First-principles data

* Hf2NbN3 (Immm), (001) surface, 9.5 Å film: GGA-PBE density of states within about 0.2 eV of the Fermi level 0.511 states/eV per atom